formula; space group; system; theory; remark; result
polar orthorhombic (Pca21) ZrO₂ with Mg on 3.12% of the cation sites and compensating vacancies on 1.56% of the O sites; -; Zr₃₁MgO₆₃ SQS supercell, one configuration, matched to the polar phase's (111) plane at -3% biaxial strain, own lowest-energy orientation; HSE06 on r2SCAN+rVV10 geometries; not checked against measurements; film energy relative to the polar orthorhombic phase (Pca2_1) film 0.0 meV per formula unit
a-Si₃N₄ slab terminated by NH₂ (4.3 nm⁻²) and NH (4.3 nm⁻²); -; "MoCl5 adsorbed on a full inhibitor layer of benzotriazole (bound by benzotriazole + NH2* → C6H4N3* + NH3; 3.4 per nm²), less one molecule per cell,, 1.16 nm² supercell"; transition-state theory on HSE06-D3(BJ)//r2SCAN+rVV10; "not checked against measurements; one patch of a glass that a learned potential made; the slab has a lower form; with estimated vibrations"; "activation energy of non-dissociative desorption at 400 °C (Arrhenius) 1.38 eV; log10[k_des,mol (s⁻¹)] at 250 °C 5.7; log10[k_des,mol (s⁻¹)] at 400 °C 8.7; log10[k_des,mol (s⁻¹)] at 550 °C 10.6"
the gas-phase dissociative electron attachment e⁻ + Ti(iPr)Cl3 → Ti(iPr)Cl2⁻ (rearranged) + Cl; -; -; B2GP-PLYP-D3(BJ)//ωB97X-D3(BJ); not checked against measurements; thermochemical threshold at 0 K 3.09 eV
P42/nmc tetragonal ZrO₂ containing 6.25% germanium on the metal sites; -; Zr₃₀Ge₂O₆₄ SQS supercell, one configuration, matched to the polar phase's (001) plane at 0% biaxial strain, own lowest-energy orientation; r2SCAN+rVV10; not checked against measurements; "shortest axis of the pseudocubic unit cell 5.042 angstrom; intermediate pseudo-cubic cell parameter 5.068 angstrom; long-axis lattice parameter of the pseudocubic cell 5.296 angstrom"
amorphous Al2O3 between Mo(110) electrodes with 6.2 more O per nm²; -; "O atom (bonded to 1 Al at 1.81 Å and 2 Mo at 1.97 to 2.06 Å; 2.5 Å from the defect's centre; 1.3 Å outside the electrode's outer plane) at a Mo vacancy (0.3 Å outside the electrode's outer plane) in a stack"; LAK ΔSCF on r2SCAN geometries; "atoms' shifts narrowly missed their lab check; one small model of the interface; the stack has a lower, rebuilt form"; ΔE_B(O 1s) relative to the same atom in the defect-free system -0.67 eV
Ge; Fd3̄m; Hf substituting for Ge at the 30° Shockley partial, Burgers vector 1/6⟨112⟩, line along ⟨110⟩, glide plane (111), core structure: glide set, with its core atoms paired along the line, one defect per 16.1 Å of line; HSE06 on r2SCAN geometries; "not checked against measurements; an electronic state is unsure"; "lowest-formation-energy charge state in the dislocation core, E_F at midgap 0.00 e; most stable charge state in the bulk with the Fermi level at mid-gap 0.00 e"
CHF₂O⁻ formation through loss of neutral CH₃ in DEA to gaseous CHF₂OCH₃; -; parent molecule: difluoromethyl methyl ether; B2GP-PLYP-D3(BJ)//ωB97X-D3(BJ); not checked against measurements; thermochemical threshold at 0 K 0.10 eV
elementary step CH₃CCH* + * → CH₃CC* + H* on NbSi₂(101̄2) with Si termination; -; -; rev-vdW-DF2; this method missed its lab check; "E_TS − E_IS, with the adsorbed reactant as initial state 1.11 eV; apparent activation barrier, referenced to the gas-phase reactant -1.44 eV"
Mo at the Σ11 [11̄0] symmetric tilt grain boundary with (113) boundary plane in fcc Cu; -; occupying Cu lattice sites, 4.72 solutes per nm²; DFT-r2SCAN; -; "closest Mo-Cu approach 2.54 angstrom; Bader charge of the Mo solute 0.58 e; expansion normal to the boundary relative to the clean boundary 0.14 angstrom"
α-quartz SiO2; P3221; Pt on Si's site, net spin 1 μB at charge -1 and 0 μB at charge -2, in a metastable form at charge -2; DFT-HSE06; such values missed their lab check; emission linewidth at 0 K for electron capture by the -1 charge state 0.58 eV
Hg1 Na2 Pb1; Cmcm; structure relaxed with r2SCAN, axes chosen so that a > b > c; DFT-r2SCAN; -; Fermi velocity averaged over the Fermi surface 5.26 ×10⁵ m/s
*Si₂H₆ → *SiH₃SiH₂ + *H on Ru(0001) predosed with oxygen to 11.8 atoms nm⁻²; -; surface cell area 1.02 nm²; RPBE//rev-vdW-DF2; -; transition-state energy relative to the separately adsorbed products 0.63 eV
wet-etch reaction in which aqueous OH⁻ breaks the Si-Si bond of silicon modeled as a Si(OH)₃-SiH₃ cluster; -; 1 further explicit water, etchant at 1 mol/L, associative path; r2SCAN-D4/SMD//B3LYP-D4; "this method missed its lab check; with so few waters the separated reactants lie too high, so the etchant seems too reactive"; "free energy of the pre-reaction complex with respect to the isolated reactants at 25 °C -37.1 kJ/mol; ΔG at 25 °C from the separated reactants to the first transition state (Si–O bond formation with hydrogen transfer) 11.1 kJ/mol; free-energy difference at 25 °C (first intermediate, an adduct, minus separated reactants) -16.5 kJ/mol; G(TS2) − G(separated reactants) for the Si–Si bond-breaking step at 25 °C -13.4 kJ/mol; ΔG of the second intermediate vs. separated reactants (bond broken, new group bound to the center, 25 °C) -55.9 kJ/mol; free energy of the H-transfer transition state TS3 relative to the isolated reactants at 25 °C -48.2 kJ/mol"
Al2 B2 Ru3; Cmmm; lattice parameters ordered b > a > c; r2SCAN + Boltzmann transport with electron-phonon scattering; "this method missed its lab check on Hall coefficients for a constant mean free path; the phonons aren't converged"; "295 K ordinary Hall coeff. (low field, B along a, − for electrons, + for holes) 3.34 ×10⁻¹⁰ m³/C; ordinary R_H (B ∥ b, B → 0, 295 K) 23.0 ×10⁻¹⁰ m³/C; low-field ordinary R_H (295 K, H ∥ c) 7.29 ×10⁻¹⁰ m³/C; 295 K ordinary Hall coeff. (low field, avg. over directions, − for electrons, + for holes) 11.2 ×10⁻¹⁰ m³/C; 295 K Hall mobility calculated from directional means (phonon scattering only) 25 cm²/(V s)"
GeSi3; P-4m2; I on Ge's site, an ordered alloy; DD-RSH-CAM; "a charge may not be stable; this method missed its lab check on levels"; "ZPL position for electron capture by a center of charge +2 0.68 eV; relaxation energy E_rel (electron capture, initial charge +2) 0.04 eV; PL band maximum ħω_max for radiative capture of a CBM electron in charge state +2 0.64 eV; emission linewidth at 300 K for electron capture by the +2 charge state 0.10 eV"
gaseous TaCl5(OH2); -; name: aquapentachlorotantalum; ωB97X-D3(BJ); -; E_ZPE 0.879 eV